{"formula": "α-Mn2O3", "sg": "#61", "xc": "r2SCAN+U", "average net Bader charge per Mn atom [e]": 1.83, "average net Bader charge per O atom [e]": -1.22}
{"formula": "monoclinic Bi2GeO5", "sg": "#8", "xc": "r2SCAN", "average Bader volume per Bi atom [Å3]": 21.8, "average Bader volume per Ge atom [Å3]": 7.2, "average Bader volume per O atom [Å3]": 15.4}
{"formula": "orthorhombic K3Al2Bi3", "sg": "#63", "xc": "r2SCAN+rVV10", "centre of gravity of the occupied Bi 6p states with respect to the top of the valence band [eV]": -1.87}
{"formula": "cubic Y4SnBi3", "sg": "#221", "xc": "r2SCAN+rVV10", "formation enthalpy [eV/atom]": -1.0}
{"formula": "hexagonal MgIn2Ga6", "sg": "#191", "xc": "r2SCAN", "real part of the dielectric function at 633 nm": -42, "imaginary part of the relative permittivity at 633 nm": 15}
{"formula": "tetragonal Ta2Ru3Ge", "sg": "#123", "xc": "r2SCAN", "minimum Ru–Ge interatomic distance [Å]": 2.60, "minimum Ta–Ru interatomic distance [Å]": 2.73}
{"formula": "orthorhombic ZnCoRhO4", "sg": "#74", "xc": "r2SCAN+U", "minimum Co–O interatomic distance [Å]": 1.91, "minimum Zn–O interatomic distance [Å]": 1.96, "minimum Rh–O interatomic distance [Å]": 2.02}
{"formula": "Ca4NpN4", "sg": "C2/m", "xc": "r2SCAN shifted to the HSE06 gap", "n(0)": 2.97, "ion-clamped dielectric constant": 8.84, "optical constant n at 589 nm": 2.17, "Δn(λ → ∞)": 0.775, "birefringence at 589 nm": 1.028, "direct-transition absorption onset at α = 1 × 10⁴ cm⁻¹ [eV]": 1.19}
{"formula": "LaGaN", "sg": "Cmcm", "xc": "r2SCAN", "unsigned quadrupole coupling constant (QCC) of Ga [MHz]": 43.0, "frequency of the uppermost Ga NQR line [MHz]": 21.6, "nitrogen electric field gradient (V_zz) [×10²¹ V/m²]": 2.10, "η_Q(N)": 0.16, "unsigned quadrupole coupling constant (QCC) of N [MHz]": 1.04, "frequency of the uppermost N NQR line [MHz]": 0.820}
{"formula": "tetragonal TbNiBC", "sg": "#129", "xc": "r2SCAN", "real part of the dielectric function at 633 nm": 0.90, "imaginary part of the relative permittivity at 633 nm": 19}
{"formula": "triclinic MgZn4Ga2", "sg": "#2", "xc": "r2SCAN", "C45 [GPa]": 0.2, "C46 [GPa]": 0.4, "C56 [GPa]": -3.5}
{"formula": "orthorhombic C6H4Cl2CoN2", "sg": "#62", "xc": "r2SCAN+rVV10", "remark": "elastically unstable", "C44 [GPa]": -0.9, "C55 [GPa]": 14.8, "C66 [GPa]": 0.7}
{"formula": "BaPdGa", "sg": "Pbcm", "xc": "r2SCAN", "unsigned quadrupole coupling constant (QCC) of Pd [MHz]": 161, "frequency of the uppermost Pd NQR line [MHz]": 47.6, "gallium electric field gradient (V_zz) [×10²¹ V/m²]": -6.26, "η_Q(Ga)": 0.47, "unsigned quadrupole coupling constant (QCC) of Ga [MHz]": 25.9, "frequency of the uppermost Ga NQR line [MHz]": 13.4}
{"formula": "monoclinic Rh2SiSb", "sg": "#11", "xc": "r2SCAN", "atomic volume [Å³/atom]": 16}
{"formula": "rhombohedral Ba2AlTaO6", "sg": "#166", "xc": "r2SCAN", "m_h* (ab plane) [mₑ]": 2.5, "m*_h,∥c [mₑ]": 7.0}
{"formula": "monoclinic Ba6Te3SCl2", "sg": "#12", "xc": "r2SCAN+rVV10", "average Bader volume per Ba atom [Å3]": 30.0, "average Bader volume per Te atom [Å3]": 52.4, "average Bader volume per S atom [Å3]": 38.3, "average Bader volume per Cl atom [Å3]": 34.6}